[PBEsol] ScY2AlO6 [R3]: V/N = 12.0 Å³ per atom